Formula & Space group & System & Method & Remark & Result \\
\hline
amorphous GaZnO_x (Ga/Zn = 5/1) & - & O atom (neighbours Ga at 1.79 Å (which has 4 O), Ga at 1.96 Å (5 O), Zn at 1.97 Å (4 O)), melt-quench model no. 8, without defects, 1 eV smearing, energy calibration from the experimental ZnO peak position & LAK with a full core hole on r2SCAN geometries & such values missed their lab check; a learned potential made the glass & O K-edge absorption onset at a cross section of 0.25 Mb 532.44 eV; O K-edge XAS centroid (528–548 eV) 538.49 eV; O K-edge XAS peak position (1st of 2 peaks) 534.1 eV; position of the 2nd of 2 oxygen K-edge absorption peaks 538.7 eV \\
beta-silicon nitride & - & Mg_Si–B_Si, charge -2, spin 1/2, about Cs symmetry, nucleus: N with 3 Si at 1.72 to 1.76 Å, 2.87 Å from the atom with the most spin, mean of 2 alike & DFT-HSE06 & - & ¹⁴N HFC principal value A_ii (lowest in magnitude) 0.74 MHz; ¹⁴N principal hyperfine coupling constant (middle by magnitude) 0.75 MHz; largest-magnitude principal component of the nitrogen-14 hyperfine interaction 9.31 MHz; part of the ¹⁴N hyperfine constant a_iso due to core-electron spin polarization -2.67 MHz \\
Si(100)-2×1 surface saturated with H–Si–Si–OH dimers, all oriented the same way within a row & - & C atom (in C10H10Ni; bonded to H and 2 C, and to Si of the surface; one of 2 alike) of reacted NiCp2 (inserted into a surface Si-Si bond), surface concentration Γ = 0.85 nm⁻² & r2SCAN ΔSCF on r2SCAN+rVV10 geometries & not checked against measurements; the surface is metastable, as it has a lower form; other products may be lower & ΔBE(C 1s) vs. gas-phase CH₄ (reference C bonded to 4 H) -2.16 eV; initial-state C 1s chemical shift referenced to C bonded to 4 H atoms in the free CH₄ molecule 1.18 eV; screening contribution to the C 1s binding energy shift with respect to C bound to 4 H atoms in gaseous CH₄ -3.34 eV \\
amorphous GeSe & - & reaction Ge-Ge + CH3OH → Ge-OCH3 + H-Ge of one molecule with one Ge-Ge bond, at one 2.52 Å bond picked for a low transition state and for a low product, with the attacked Ge bonded to 3 Se and 1 Ge, and the leaving Ge to 2 Se and 2 Ge at angles of 96°, 102° and 140° to the bond, with the molecule beside it, before it reacts & r2SCAN+rVV10 & a learned potential made the glass & separation between the attacked Ge and the departing Ge 2.56 Å; internuclear distance r between the attacked germanium and the oxygen of the attacking molecule 4.22 Å; separation of the migrating hydrogen from the molecule-derived oxygen 0.98 Å; separation between the departing germanium and the hydrogen being transferred 3.76 Å \\
ordered Hf₀.₅Zr₀.₅O₂ & Pc & F_O–F_O, polar o-phase, (001)-layered Hf/Zr superlattice, q = +1, spin-1/2, sites: O with 1 Hf + 2 Zr at 2.11 Å on average, and O with 2 Hf + 1 Zr at 2.11 Å on average, ~C1 local symmetry & PBEsol on HSE06 geometries & this charge is never the stable one & total spin-up minus spin-down population of the F atoms 0.03 electrons; total spin-up minus spin-down population of the Hf atoms 0.13 electrons; total spin-up minus spin-down population of the O atoms 0.28 electrons; total spin-up minus spin-down population of the Zr atoms 0.56 electrons \\
reaction MoO₂Cl₂* + SiI₃* → MoO₂Cl* + SiClI₃* on Mo/Si-terminated tetragonal MoSi₂(110) & - & - & RPBE//rev-vdW-DF2 & this method puts whole depositions too far uphill & reaction energy with each species adsorbed separately 0.50 eV \\
interstitial-type O defect near the boundary of non-crystalline ZrO₂ on non-crystalline SiO₂ & - & d = 0.6 Å from interface 1 into a-ZrO₂, bonding: 2 O (q = +2), 2 Si + 1 Zr (q = -2) & HISS & one site in one model; the defect moves or rebonds away from this site; its depth differs with its charge; the same calculation in HSE06 missed its lab check & thermodynamic transition level ε(+2/+1) relative to the valence band maximum of amorphous ZrO₂ 0.37 eV \\
atomic C adsorbate on the Si-terminated ZrSi₂ (021) facet & - & a, b, c with c < a < b, 1.6 atoms of C per nm², most favourable site & RPBE on rescaled rev-vdW-DF2 geometries & the same calculation in rev-vdW-DF2 missed its lab check on pure metals & C adsorption energy relative to gas-phase CH₄ − 2 H₂ (negative = exothermic) 1.80 eV \\
molybdenum & Im3̄m & interstitial-interstitial C–H complex, 108-site cell, d(C–H) = 3.06 Å, 1 host neighbor in common, CN(C–Mo) = 6, CN(H–Mo) = 4 & DFT-r2SCAN & not checked against measurements; the interaction reaches far, so further shells and periodic images may matter & binding energy of the complex (positive if association is favoured) -0.064 eV \\
O2 adsorbed on bare monoclinic ZrO2(001) & - & coverage 0.93 per nm², intact & r2SCAN+rVV10 & the surface is metastable, as it has a lower form & net Bader charge of the adsorbate -0.03 e; vacuum energy level shift on adsorption -0.26 eV; adsorbate magnetic moment, Hirshfeld spin analysis, magnitude 1.92 Bohr magnetons \\
OH-terminated α-Al₂O₃(0001) with terminal and bridging OH densities of 5.1 and 5.1 nm⁻², respectively & - & N atom (in C4H13N2Si; bonded to 2 C and Si) of the adsorbed product of the step O-H* + SiH(NMe2)3 → O-SiH(NMe2)2* + HNMe2, surface concentration Γ = 0.73 nm⁻² & HSE06 ΔSCF on r2SCAN+rVV10 geometries & its lab check passed, but had no case like this; the product may have lower forms & N 1s binding energy (referenced to the vacuum level of the adsorbate-free surface, calibrated to one measured line) 403.93 eV \\
amorphous multicomponent oxide with In, Ga and Zn cations in a mole ratio of 1:1:2 & - & O atom (of a hydroxyl; neighbours Zn at 1.96 Å (which has 4 O), Zn at 2.00 Å (5 O), In at 2.29 Å (6 O); H at 1.020 Å; 1.02 Å from the defect) at interstitial H (charge +1; as a hydroxyl; nearest metals Zn at 2.4 Å, Zn at 2.4 Å, Zn at 2.5 Å, In at 2.7 Å and Zn at 2.8 Å) & DFT-r2SCAN & not checked against measurements; a learned potential made the glass; includes a lasting rearrangement of the glass; without the cell's charged background, about 0.2 eV higher per unit of positive charge; with the core hole its sign may differ & initial-state ΔBE(O 1s) vs. the O mean in the defect-free film 0.31 eV; initial-state O 1s core-level binding energy shift relative to the same atom in the defect-free structure 0.22 eV \\
OsAl & Pm-3m & Pd migration by the vacancy mechanism, on Al's site, paired with a vacancy of Al & DFT-r2SCAN & not checked against measurements; a lower, disordered structure isn't counted; an upper bound; activation energies built on it missed their lab check & E_m (3D) 4.15 eV; highest saddle-point energy for solute jumps, relative to the most stable solute–vacancy pair 1.24 eV \\
zinc-blende GaP & F-43m & Mn on Ga's site, net spin 4 μB at charge 0 and 5 μB at charge -1 & DD-r2SCAN & - & configuration coordinate displacement ΔQ for the 0/-1 transition 1.24 amu^½ Å; ΔR_max between charge states 0 and -1 0.05 Å \\
amorphous In₂O₃ & - & O atom (bonded to 3 In; 3.22 Å from the defect) at interstitial H (charge -1; as a hydroxyl; nearest metals In at 2.6 Å, In at 2.7 Å, In at 2.7 Å, In at 2.8 Å and In at 2.9 Å) & LAK on r2SCAN geometries & such values missed their lab check; a learned potential made the glass; it may ionize in a larger cell; metals trap two of the electrons, and in HSE06 such forms are almost never as stable as charge +1; includes a lasting rearrangement of the glass & ¹⁷O quadrupole coupling constant (C_Q) 3.19 MHz \\
low-density amorphous InGaZnO₄ (5.24 g/cm³) & - & O atom (neighbours Zn at 1.96 Å (which has 4 O), In at 2.09 Å (4 O), In at 2.15 Å (5 O), Zn at 2.26 Å (4 O); 3.34 Å from the defect) at an O vacancy holding two H (charge 0; as two H on metals; the missing O was bonded to 1 In, 1 Ga and 1 Zn; nearest metals Ga at 1.7 Å, Zn at 2.0 Å, In at 2.6 Å, Zn at 3.0 Å and In at 3.6 Å) & DFT-r2SCAN & such values missed their lab check; a learned potential made the glass; includes a lasting rearrangement of the glass & ¹⁷O quadrupole coupling constant (C_Q) 4.27 MHz; quadrupolar asymmetry parameter η_Q 0.12 \\
o-hafnium oxide & Pca2₁ & Vac_O–Ti_Hf, charge +1, spin 1/2, on the O site with 4 Hf at a mean 2.18 Å, about C1 symmetry, nucleus: O with 2 Hf at 2.03 to 2.09 Å and 1 Ti at 2.04 Å, 2.04 Å from the atom with the most spin & DFT-HSE06 & the electron may be partly the host's own & smallest-magnitude principal value of the ¹⁷O hyperfine tensor -2.33 MHz; intermediate-magnitude principal value of the ¹⁷O hyperfine tensor 4.28 MHz; ¹⁷O principal hyperfine coupling constant (largest in magnitude) 4.77 MHz; core-polarization contribution to the ¹⁷O isotropic hyperfine coupling constant 0.36 MHz \\
grain-boundary diffusion of In along the (112̄1)[11̄00] symmetric tilt boundary of hcp Ru & - & - & DFT-PBEsol & the same calculation in r2SCAN missed its lab check & relative stability of substitutional In (energy above the lowest-energy In state there) 0.00 eV; ΔE(In_Ru–V_Ru) vs. the lowest-energy In configuration there 1.47 eV \\
an O vacancy near the interface of amorphous SiO2 on monolayer MoS2 & - & 2.5 Å into the amorphous SiO2 from interface 1, total charge 0, reaction: Si-Si + NH3 → Si-NH2 + H-Si & r2SCAN+rVV10 + harmonic transition-state theory & one path at one site in one model; only H's modes are counted, with one too many at the saddle; no tunnelling; not checked against measurements & k_f,H/k_f,D at 125 °C 1.0; k_f,H/k_f,D at 400 °C 1.0; reverse-rate isotope ratio, H over D, at T = 125 °C 0.5; reverse-rate isotope ratio, H over D, at T = 400 °C 0.7 \\
free-standing HfO₂ slab (parent phase: polar orthorhombic Pca21, orientation: (010), cation layers: 6) & - & polar axis c, 2×1 cell, bare, doped with 1 La for Hf and 1 interstitial H per 53 Å² cell, dopants in the second cation layer at the face with the higher vacuum level before doping & PBEsol on r2SCAN+rVV10 geometries & the same calculation in r2SCAN+rVV10 missed its lab check & E_seg vs. slab center (negative favors segregation) -0.553 eV per La \\
amorphous In-Ga-Zn oxide (In:Ga:Zn = 5:1:6) & - & O atom (bonded to 1 In and 3 Zn; 2.99 Å from the defect) at an O vacancy holding one H (charge +1; as H on metal; the missing O was bonded to 3 In and 1 Zn; nearest metals Zn at 2.0 Å, In at 2.3 Å, In at 2.4 Å, In at 2.8 Å and In at 2.8 Å) & LAK on r2SCAN geometries & such values missed their lab check; a learned potential made the glass & ¹⁷O quadrupole coupling constant (C_Q) 2.04 MHz \\
amorphous In-Ga oxide (In:Ga = 1:1) & - & In atom (neighbours O at 1.99, 2.05 and 2.19 Å; H at 1.76 Å; nearest metal In at 3.21 Å; 1.76 Å from the defect) at an O vacancy holding one H (charge +1; as H on metal; the missing O was bonded to 3 In and 1 Ga; nearest metals In at 2.5 Å, In at 2.5 Å, In at 2.7 Å, Ga at 2.7 Å and In at 3.0 Å) & HSE06 on r2SCAN geometries & such values missed their lab check, which had only other elements; a learned potential made the glass; includes a lasting rearrangement of the glass & ¹¹⁵In quadrupolar coupling constant C_Q 401 MHz; quadrupolar asymmetry parameter η_Q 0.43 \\
4H-silicon carbide & P6₃mc & Mg_Si–Be_Si, hh configuration (hexagonal Si site + hexagonal Si site), total magnetic moment 1 μB for q = -1 and 0 μB for q = -2, metastable configuration for q = -2 & HISS & the spin is unsure; from an extrapolated curve; such barriers missed their lab check, and real ones can be far lower & height of the crossing point above the initial-state minimum in the configuration coordinate diagram, electron capture at q = -1 1.53 eV; classical hole-capture energy barrier from the crossing of the configuration-coordinate curves, initial charge -2 0.62 eV \\
wurtzite BeO & P63mc & P on Be's site, charge +1, no free-carrier scattering, 1e20 defects/cm³, averaged over directions & r2SCAN + T-matrix and Boltzmann transport & this method missed its lab check on dopants that give free carriers; the defect's scattering is probably a little low & lattice thermal conductivity reduction at 300 K 68 %; increase in inverse thermal conductivity at 300 K 5.9 m K/kW \\
bare Cu(110) & - & ordered monolayer of the thiol C10H5F17S (R-SH → RS* + ½ H2, R = 1H,1H,2H,2H-perfluorodecyl), 3.72 molecules per nm², 2 per cell & r2SCAN+rVV10 on rev-vdW-DF2 geometries & not checked against measurements; without the metal adatoms that real thiolates bind; a thicker slab binds a little more weakly & energy change per molecule on reaction of the gas with the uncoated surface (negative if energy is released) -2.49 eV \\
an extra Cl atom in amorphous Ru72B28 & - & mean over cells, at the most stable site & DFT-r2SCAN & a most stable site has a host atom moved to another place, and a lower one may have been missed; a learned potential made the glass & d_min(Cl–host) 2.29 Å; nearest-neighbour count of Cl 6 \\
(Zn, Zr)-codoped w-AlN with Zn on 16.7% and Zr on 16.7% of cation sites & - & Al₃₂Zn₈Zr₈N₄₈ SQS (one configuration), (0001) film strained biaxially by +1%, homogeneous +P to -P or reverse switching through the layered hexagonal structure & DFT-r2SCAN & the same calculation in r2SCAN+rVV10 missed its lab check; real films switch at far lower fields & intrinsic E_c from the steepest slope of the path (forward) 23.7 MV/cm; intrinsic coercive field from max. dE/dP along the path, backward switching 23.4 MV/cm \\
Hf₀.₅Zr₀.₅O₂ in the tetragonal P42/nmc phase with 12.5% yttrium and 6.25% molybdenum substitution on the cation sublattice & - & fully relaxed, single Hf₁₃Zr₁₃Y₄Mo₂O₆₄ SQS & r2SCAN+rVV10 & not checked against measurements; the tetragonal cell is distorted, and is tetragonal only on average & shortest axis of the pseudocubic unit cell 5.097 Å; intermediate pseudocubic lattice constant 5.116 Å; largest of the three pseudocubic cell lengths 5.210 Å \\
wurtzite CdS (P63mc) with an In-for-Cd substitution level of 1.39%, 2.8×10²⁰ per cm³ & - & periodically repeated neutral impurity, at the pure host's r2SCAN+rVV10 lattice constants, SOC not included & LAK on r2SCAN geometries & not checked against measurements & Fermi level relative to the conduction band minimum 0.609 eV \\
amorphous multicomponent oxide with In, Ga and Zn cations in a mole ratio of 2:1:3 & - & O atom (bonded to 1 In and 3 Zn at 1.90 to 2.11 Å), pristine, quenched model 6 & r2SCAN with semicore states & such values missed their lab check; a learned potential made the glass & ¹⁷O quadrupole coupling constant (C_Q) -2.94 MHz \\
Mo in place of one Ti atom 0.2 Å below the TiN(100) surface & - & - & rev-vdW-DF2 & run without spin, though it may be magnetic & r(Mo–nearest Ti) 2.87 Å \\
amorphous multicomponent oxide with In, Ga and Zn cations in a mole ratio of 4:2:3 & - & O atom (bonded to 1 In, 1 Ga and 1 Zn; 2.35 Å from the defect) at interstitial H (charge -1; as a hydroxyl; nearest metals Zn at 2.4 Å, In at 2.7 Å, In at 2.8 Å, In at 2.8 Å and Ga at 3.4 Å) & DFT-r2SCAN & such values missed their lab check; a learned potential made the glass; it may ionize in a larger cell; metals trap two of the electrons, and in HSE06 such forms are almost never as stable as charge +1; includes a lasting rearrangement of the glass & ¹⁷O quadrupole coupling constant (C_Q) 4.43 MHz; quadrupolar asymmetry parameter η_Q 0.69 \\